rev-vdW-DF2 run on Hf3Zr2SSe9 in P3m1 finished: volume = 24.7 Å³/atom
AM05 run on MnAg2Sn in Fm-3m (remark: doubtful: it includes the strain energy of another functional's geometry) finished: energy of formation = 0.21 eV/atom
r2SCAN+rVV10 run on monoclinic C5FeO5 in C2/c, no. 15, +2.4% (100) biaxial strain, out-of-plane dimension fixed finished: mean electron mass = 3.96 m_e
SevenNet-l3i5+D3(BJ) (machine-learned potential) run on triclinic BaAg2GeSSe3 in P1, no. 1 finished: volume = 25.2 Å³/atom
vdW-DF-cx run on tetragonal Cd2GeS4 in I-42m, no. 121 finished: hole mass (harmonic mean over directions) = 0.859 m_e
PET-MAD-S 1.6 (machine-learned potential) run on rhombohedral Ge5S2SeTe2 in R-3m, no. 166 finished: elastic constant C44 = 48.80 GPa, Poisson's ratio (Hill average) = 0.244, longitudinal speed of sound in a polycrystal = 4.365 km/s, transverse speed of sound in a polycrystal = 2.541 km/s, elastic Debye temperature = 294.9 K
rev-vdW-DF2 run on hexagonal tungsten molybdenum selenide (WMo2Se6) in P-6m2, no. 187, biaxial ε_∥ = +3%, (0001) plane finished: computed smallest direct gap = 1.044 eV
HSE06 run on La3YLu2O9 in P3m1, +1% uniaxial strain along [0001] finished: volume = 14.8 Å³/atom
r2SCAN run on orthorhombic strontium rhodium phosphide (Sr4Rh3P) in Pmm2, no. 25 finished: density of states within about 0.2 eV of the Fermi level = 0.619 states/eV per atom, shear modulus (Hill average) = 19.49 GPa, Young's modulus (Hill average) = 51.33 GPa, Poisson's ratio (Hill average) = 0.317, longitudinal speed of sound in a polycrystal = 3.702 km/s, transverse speed of sound in a polycrystal = 1.915 km/s
PET-OMat-S (machine-learned potential) run on monoclinic Ge5Si5C2 in Cm, no. 8 (remark: without LO-TO splitting) finished: top optical phonon = 609 cm-1
PBEsol run on tetragonal intermetallic Fe5Pt4Ni4 in I4/m, no. 87 finished: volume = 12.4 Å³/atom
r2SCAN run on Ga2In2Te5Se in P1 finished: mean electron mass = 0.14 m_e
r2SCAN run on KAu2P in I-42d finished: computed smallest direct gap = 1.137 eV
PBEsol run on cubic intermetallic CuHf in Pm-3m, no. 221 finished: density of states within about 0.2 eV of the Fermi level = 1.430 states/eV per atom, mean Fermi velocity = 2.684 10⁵ m/s
optPBE-vdW run on hexagonal intermetallic TmZnAl in P6_3/mmc, no. 194 (remark: doubtful: it includes the strain energy of another functional's geometry) finished: energy of formation = -0.38 eV/atom
r2SCAN run on tetragonal Ni6SiGe in P4/mmm, no. 123, +1% uniaxial deformation along [100] finished: energy relative to the unstrained cell = 0.698 meV/atom, uniaxial stress, positive in tension = 2.262 GPa
PBEsol run on In4SiS3 in Fmmm finished: density of states within about 0.4 eV of the Fermi level = 0.249 states/eV per atom
PBEsol run on Mo2V2FeCoGa2 in P-4m2 finished: density = 8.690 g/cm³, mean distance to the nearest neighbour = 2.556 Å, lattice constant a = 4.200 Å, lattice constant c = 5.937 Å, mean distance from the V site to its 8 nearest neighbours = 2.572 Å
PET-OMat-S (machine-learned potential) run on rhombohedral Zr3TaC2N2 in R-3m, no. 166 finished: elastic constant C44 = 175.0 GPa, Poisson's ratio (Hill average) = 0.241, longitudinal speed of sound in a polycrystal = 7.229 km/s, transverse speed of sound in a polycrystal = 4.220 km/s, elastic Debye temperature = 606.9 K
PET-OMat-S (machine-learned potential) run on tetragonal intermetallic FeNiCu2 in P4mm, no. 99 finished: energy of formation = 0.03 eV/atom
r2SCAN+D3(BJ) run on triclinic C3Te8 in P-1, no. 2, P = 1 GPa finished: volume = 27.9 Å³/atom
rVV10 run on triclinic C20H10I8O4 in P-1, no. 2 finished: elastic Debye temperature = 169.1 K
r2SCAN run on orthorhombic HfTiPd2Ni2Al2 in Pmn2_1, no. 31, biaxial ε_∥ = -2%, (001) plane finished: lattice constant a = 4.253 Å, lattice constant b = 8.539 Å, lattice constant c = 6.324 Å, density = 8.829 g/cm³, mean distance to the nearest neighbour = 2.590 Å, shortest distance from Al to its first shell of neighbours = 2.560 Å
SevenNet-0 (machine-learned potential) run on orthorhombic iron cobalt nickel germanide (Fe2CoNiGe8) in Immm, no. 71, biaxial ε_∥ = -0.8%, (010) plane finished: volume = 16.9 Å³/atom